Within DFT-r2SCAN, an O atom (bonded to 1 In and 3 Zn; 3.05 Å from the defect) at an O vacancy (charge +2; the missing O was bonded to 1 In and 2 Ga; nearest metals Ga at 2.4 Å, Zn at 2.7 Å, Ga at 2.7 Å, In at 2.8 Å and Zn at 2.8 Å) in a-InGaZnO4 cooled at a rate of 3 × 10¹² K/s (remark: not checked against measurements; a learned potential made the glass; without the cell's charged background, about 0.2 eV higher per unit of positive charge; with the core hole its sign may differ) is found to have an initial-state O 1s core-level binding energy shift relative to the O average in the defect-free film of 0.37 eV and an O 1s BE shift (initial state only, same atom, defective minus pristine) of 0.11 eV.